Q: What does r²SCAN give for an In atom (bonded to 5 O; 3.28 Å from the defect) at interstitial H (charge -1; as a hydroxyl; nearest metals Zn at 2.4 Å, In at 2.6 Å, In at 2.6 Å, Zn at 2.8 Å and In at 3.2 Å) in InGaZnO₄ in the amorphous state (remark: such values missed their lab check, which had only other elements; a learned potential made the glass; it may ionize in a larger cell; metals trap two of the electrons, and in HSE06 such forms are almost never as stable as charge +1; includes a lasting rearrangement of the glass)?
A: The C_Q (e²qQ/h) of ¹¹⁵In is -108 MHz and the EFG asymmetry parameter η is 0.73.